Formula & Space group & Case & Functional & Remark & Result \\
\hline
reactant-side complex (gas-phase protolysis, In(CH$_3$)$_2$Cl + HCl → In(CH$_3$)Cl$_2$ + CH$_4$) & - & spin singlet & ωB97X-D3(BJ) & - & entropy relative to the separated reactants at 298 K and 1 bar -125.6 J/(mol K); Hirshfeld charge of the first reactant fragment -0.08 e \\
aqueous cleavage of the Ge-O bond of Ge(GeH3)3-OGeH3 (a cluster model of germanium's native oxide) by acid hydrolysis with H3O⁺ & - & 1 M etchant, 3 more waters treated explicitly, associative channel & LC-ωPBE-D3(BJ)/SMD//B3LYP-D4 & this method missed its lab check; no saddle was found, so a constrained structure stands in for it & ΔG of TS1 for Ge-O bond formation at 25 °C with respect to the separate reactants 33.1 kJ mol⁻¹ \\
LaAlO$_3$ with an amorphous structure & - & reaction Al-O + H2O → Al-OH + H-O of one molecule with one Al-O bond, at one 1.71 Å bond picked for a low transition state, with the attacked Al bonded to 4 O, and the leaving O to 1 Al and 2 La at angles of 128° and 130° to the bond, at the transition state & r2SCAN+rVV10 & a learned potential made the glass; other bonds change too; the attacked bond doesn't fully break & interatomic distance from the attacked Al center to the leaving-group O 1.84 Å; Al–O distance (attacked atom to the molecule's O) 2.29 Å; d(O_molecule–H_transferred) 1.59 Å; distance of the transferred hydrogen atom from the leaving oxygen atom 1.00 Å \\
H$_2$Se/m-ZrO$_2$($\bar{1}$11) (clean surface) & - & adsorbed without dissociation, 0.75/nm² & r2SCAN+rVV10 & at best metastable, as a reacted form is lower in r2SCAN+rVV10 & d$_{min}$(Se_ads-Zr_surf) 3.12 Å; largest change in Se–H bond distance upon adsorption 0.031 Å \\
ZrS2 & P-3m1 & cleavage on the (10-10) plane, 1T polytype, with a stepped cut in a cell of 3.68 × 11.71 Å & rev-vdW-DF2 on rescaled r2SCAN+rVV10 geometries & not checked against measurements & relaxed work of separation (both faces together, for the lowest structure found in r2SCAN+rVV10) 1.279 J/m² \\
glassy Ga$_2$O$_3$ & - & O atom (bonded to 3 Ga at 1.91 to 2.03 Å), undefected host, quenched structure no. 7 & LAK on r2SCAN geometries & such values missed their lab check; a learned potential made the glass & NQCC C_Q for ¹⁷O 3.06 MHz \\
tetragonal (P42/nmc) Hf$_{0.5}$Zr$_{0.5}$O$_2$ doped with Si on 3.12% of the cation sites, plus uncompensated vacancies on 3.12% of the O sites & - & fully relaxed, single Zr$_{16}$Hf$_{15}$SiO$_{62}$ SQS & HSE06 on r2SCAN+rVV10 geometries & the same calculation in r2SCAN+rVV10 missed its lab check & ΔE relative to the polar Pca2_1 phase 20.6 meV per formula unit \\
alpha-Al2O3 & R-3c & Hf on Al's site next to Zr on Al's site, charge -1, spin 1/2, about C1 symmetry, nucleus: Al with 6 O at 1.74 to 2.06 Å, 3.33 Å from the atom with the most spin, mean of 2 alike & r2SCAN on HSE06 geometries & - & ²⁷Al C$_Q$ -9.81 MHz; Voronoi atomic spin population ρ 0.003 electrons \\
product complex of the gas-phase protolysis Rh(EtCp)(CO)2 + PH3 → Rh(PH2)(CO)2 + EtCpH & - & singlet; EtCpH: 1-ethylcyclopentadiene & ωB97X-D3(BJ) & - & d(H–C) for the bond formed by the reaction 1.10 Å; H–C Mayer BO (bond made in the reaction) 0.95 \\
an O vacancy in amorphous In-Mg oxide (In:Mg = 5:1) & - & mean over sites & r2SCAN + transition-state theory & a learned potential made the glass; not checked against measurements & log10 rate constant (s⁻¹) at 100 °C for the lowest-barrier vacancy migration step, q = +2 5.2; log10 rate constant (s⁻¹) at 250 °C for the lowest-barrier vacancy migration step, q = +2 7.4; log10 rate constant (s⁻¹) at 400 °C for the lowest-barrier vacancy migration step, q = +2 8.7 \\
W$_2$C (tungsten carbide) & P$\bar{3}$1m & W-site La (La$_{\mathrm{W}}$), rich limits from the elemental reference phases or the onset of spontaneous vacancy formation, neglecting secondary compound phases & r2SCAN meta-GGA & not checked against measurements & solution energy of La under W-rich conditions, relative to bulk La 3.19 eV; solution energy of La under C-rich conditions, relative to bulk La 3.15 eV \\
Zn diffusion along the bcc Mo Σ5[001](210) STGB & - & - & r2SCAN meta-GGA & this method missed its lab check & E(substitutional Zn) − E(most stable Zn state there) 0.00 eV; energy of the Zn_Mo–v_Mo pair above the most favourable Zn configuration there 0.58 eV; relative energy of the Zn interstitial or interstitialcy, referenced to the most stable Zn state there 1.33 eV \\
InGaZnO$_4$ (indium gallium zinc oxide) & P2/m & Zn-site Li adjacent to Zn-site Li (Li$_{\mathrm{Zn}}$–Li$_{\mathrm{Zn}}$), ordered cation arrangement, net magnetization 1 μB (q = +1), 0 μB (q = 0) & HSE06 + one-dimensional multiphonon theory & the carrier changes its orbital on the way; from an extrapolated curve; such values missed their lab check badly, and real capture can be far faster & σ$_p$ (direct multiphonon, 300 K, q = 0) 6.1e-18 cm²; σ$_p$ (direct multiphonon, 150 K, q = 0) 4.2e-19 cm²; σ$_p$ (direct multiphonon, 450 K, q = 0) 1.8e-17 cm²; hole capture coefficient C$_p$ at room temperature by direct multiphonon capture, initial charge state 0 5e-11 cm³/s; activation energy of the hole capture cross section near 300 K for charge state 0 0.08 eV \\
intermetallic RuAl & Pm$\bar{3}$m & pair of substitutional manganese (replacing aluminum) and interstitial oxygen atoms, CsCl prototype, 108-site cell, d = 3.38 Å, non-overlapping host neighbour shells, O neighbours: 2 Al + 2 Ru & r2SCAN meta-GGA & - & d$_{min}$(O-Al) 1.81 Å \\
non-crystalline In–Ga–Zn oxide with [In]:[Ga]:[Zn] = 1:3:6 & - & Ga atom (bonded to 4 O; 3.85 Å from the defect) at an O vacancy (charge +2; the missing O was bonded to 4 Zn; nearest metals Zn at 2.4 Å, Zn at 2.8 Å, Zn at 3.0 Å, Zn at 3.1 Å and Ga at 3.6 Å) & LAK on r2SCAN geometries & such values missed their lab check; a learned potential made the glass; includes a lasting rearrangement of the glass & C_Q (e²qQ/h) of ⁷¹Ga 25.8 MHz \\
BN & F-43m & N on B's site, charge -1, Cs symmetry, atom: the defect's N, with 2 N as neighbours & HSE06 at r2SCAN's lattice & - & highest single-atom vibrational wavenumber with all other atoms frozen 889 1/cm \\
the aqueous equilibrium [Ir(H2O)6]³⁺ + C2H4NO2⁻ ⇌ [Ir(C2H4NO2)(H2O)4]²⁺ + 2 H2O & - & ligand, in any protonation state: glycinate & ωB97M-V/C-PCM//B3LYP-D4 with no outer waters & the same calculation in ωB97M-V/SMD missed its lab check & binding constant expressed as log10 K at 25 °C 40.8 \\
ordered Mg$_{0.5}$Zn$_{0.5}$O & Pmc2$_1$ & Pd in an interstitial position (Pd$_{\mathrm{i}}$), chemically ordered alloy & r2SCAN with HSE06 band edges & a lower state may be missing; less sure for a partly filled d or f shell; an unsure finite-size correction; the host's gap may be too narrow & E(3+/2+) - E$_{VBM}$ 0.52 eV; E$_{CBM}$ - E(3+/2+) 3.35 eV; E(2+/1+) - E$_{VBM}$ 1.40 eV; E$_{CBM}$ - E(2+/1+) 2.46 eV \\
ordered Ga$_{0.25}$Al$_{0.75}$P & P$\bar{4}$3m & Ga-site Pb (Pb$_{\mathrm{Ga}}$), ordered compound, μ$_i$ set to the pure elements & HSE06 hybrid DFT & not checked against measurements & defect formation energy E^f for a mid-gap Fermi level 1.92 eV; favoured charge state with the Fermi energy at the middle of the band gap 1 e; formation energy E$_f$ of the defect with charge +1 for a Fermi level at the top of the valence band 0.77 eV; formation energy E$_f$ of the defect with charge 0 for a Fermi level at the top of the valence band 2.53 eV; formation energy E$_f$ of the defect with charge -1 for a Fermi level at the top of the valence band 4.66 eV \\
Mn_6 cluster on monolayer MoTe$_2$ & - & lowest-lying isomer found, unreacted with the support & r2SCAN+rVV10 & this method missed its lab check; an atom lies within the surface; includes the cost of raising sunken adatoms to the surface; rests on an intact structure that is metastable against reacting with the surface; its magnetic state differs between methods & energy gain per atom on clustering of isolated adatoms (positive if clustering is favourable) -0.69 eV; dissociation energy for loss of one atom as an isolated adatom -0.32 eV \\
GaAs (gallium arsenide) & - & As-site S adjacent to H in an interstitial position (S$_{\mathrm{As}}$–H$_{\mathrm{i}}$), charge 0, atom: S with 3 Ga at 2.39 Å, part of the defect & r2SCAN meta-GGA & - & S Bader charge q (ground state) -0.85 e \\
an O vacancy with 2 N in place of 2 O beside it near the interface of amorphous SiO2 on amorphous InGaZnO4 & - & 3.3 Å into the amorphous InGaZnO4 from interface 1 & HISS & one site in one model; a metastable level in HSE06; the glass itself may hold the carrier; includes a wider rearrangement of the stack; an unsure charge correction; the same calculation in HSE06 missed its lab check & +5/+4 trap level above the valence band edge of amorphous InGaZnO$_4$ 2.86 eV; +4/+3 trap level above the valence band edge of amorphous InGaZnO$_4$ 2.74 eV \\
AlN (aluminum nitride) & - & Al-site Hf adjacent to Al-site Sc (Hf$_{\mathrm{Al}}$–Sc$_{\mathrm{Al}}$), charge 0, spin 1/2, about C1 symmetry, nucleus: Al with 4 N at 1.84 to 1.91 Å, 3.14 Å from the atom with the most spin & PBEsol on HSE06 geometries & - & ²⁷Al C$_Q$ 3.05 MHz; Voronoi atomic spin population ρ 0.006 electrons \\
single interstitial W atom in a-GeSe & - & cell average, taking the minimum-energy configuration from each cell & DD-PBE0 on r2SCAN geometries & not checked against measurements; a learned potential made the glass; an electronic state is unsure; inside a band & E(6+/4+) - E$_{VBM}$ -0.13 eV \\